Computed values

With PBE, we obtain for a free-standing 2D crystal of GaAl2Se2S an enthalpy of mixing from the two-dimensional end members Ga3Se2S and Al3Se2S of the same structure type of -8.812 meV per atom.

With r2SCAN+D3(BJ)-ATM, we obtain for the Cd4CsP3(11-20) surface (R-3m, rhombohedral) (4.3 Å thick layer) a conduction band minimum below the vacuum level of 1.95 eV.

Calculations on the ordered Mg0.75Zn0.25O(110) surface (P4/mmm, tetragonal) (4.3 Å thick layer) with PBE+D3(BJ) yield a valence band maximum below the vacuum level of 4.90 eV.

With PBEsol, we obtain for a neutral magnesium-site vacancy (V_Mg) in MgSc2O4 (Fd-3m, cubic) (supercell of 28 atoms) a total spin magnetic moment of the cell of 2 μ_B and a highest spin moment of any atom of 0.321 μ_B.

Calculations on the (11-20) surface of Na2LiSbO4 (P-6m2) (7.2 Å film) with MACE-MPA-0 (machine-learned potential) yield a surface energy per unit area of 0.21 J/m^2.

Calculations on the EuGe2-type strontium digermanide(11-20) surface (12.5 Å thick layer) with PBE yield an average distance from each atom to its closest neighbor of 2.786 Å, a z_max − z_min of the slab's atomic positions of 10.81 Å and a minimum interatomic distance of 2.510 Å.

Calculations on a (110) film of CoAgAl2 (about 8 Å thick (on the ordered crystal's own axes), with Ru for the outermost Al) with PBEsol (remark: doubtful) yield a DOS within ~0.2 eV of E_F of 0.928 states/eV per atom and a spin polarization around the Fermi energy of -31.06 %.

With SevenNet-0+D3(BJ) (machine-learned potential), we obtain for the ordered Ca2Si0.5Ge0.5(101) surface (P4/mmm, tetragonal) (16.4 Å thick layer) a surface energy per unit area of 0.60 J/m^2.